Computed values

- monoclinic iron cobalt phosphide Fe3CoP4 (Pm, no. 6), neutral P monovacancy (site 3 of 4), 32-atom host supercell: PBEsol avg. 1NN radial relaxation around the defect (+ outward, − inward) 0.006 Å, maximum host-atom displacement Δr_max 0.108 Å